1. Cs2PbCdF6 (space group Fm-3m): r²SCAN+rVV10 formation energy from the elements -2.8 eV per atom
2. Sr2OsVO6 (space group C2/m): r²SCAN+U mass density 7.09 g/cm³, signed distance to the hull of all other phases (positive above) 61 meV atom⁻¹
3. Nb3V3Sn2 (space group R32): GGA-PBE formation energy from the elements -0.1 eV per atom
4. TiV2B2C (space group Cmmm): GGA-PBE mass density 5.27 g/cm³, signed distance to the hull of all other phases (positive above) 31 meV atom⁻¹, cohesive energy (E_coh) 6.89 eV per atom, density of states at the Fermi level 0.34 per eV per atom
5. NaCa2Cd (space group Fm-3m): r²SCAN highest magnetic moment on any atom 0.13 μB, saturation magnetic polarisation Js 0.06 T, modulus of the electron spin polarization P(EF) 5 %, magnetic energy difference ΔE = E_other − EFM (lowest-energy other order) 4 meV per magnetic atom
6. NaGaSiS4 (space group I222): HSEsol magnetic moment 0.0 μB/atom
7. Cs3Au2N3 (space group P-3m1): HSE06 under pressure (with r²SCAN+rVV10's cells and pressures) dE_g/d(ln V) (HSE06) -0.11 eV, HSE06 volume deformation potential of the minimum direct band gap 1.04 eV
8. SiHS (space group Fdd2): G0W0 with the Bethe-Salpeter equation (from r²SCAN) calculated G0W0+BSE optical gap 4.50 eV, lowest G₀W₀-BSE excitation energy at Q = 0 4.57 eV, calculated binding energy of the exciton associated with the optical gap 0.75 eV
9. Cs2WBr6 (space group I4/mmm): r²SCAN+rVV10 formation energy from the elements -1.3 eV per atom; vs expt.: Cs2WBr6 (Fm-3m): formation enthalpy -1132 kJ/mol (single crystal, 298 K)
10. Hf7Sn3O20 (space group Pc), compare: mixture: LDA against the same mixture energy above the competing phase assemblage in the local-density approximation 34 meV atom⁻¹
11. LiMoF4 (space group Cmmm): r²SCAN+U mass density 4.14 g/cm³
12. NaFe3N (space group P4mm): r²SCAN calculated energy band gap 0.0 eV